* O-deficient site (V_O) with added S close to the a-HfO2/a-InGaZn4O7 interface, 0.2 Å into the amorphous HfO2 from interface 1: HSE06 (remark: one site in one model; the defect moves or rebonds away from this site; its depth differs with its charge; this method missed its lab check) isotropic hyperfine coupling constant A_iso of the 33S nucleus with the most spin density, charge state +5 19.2 MHz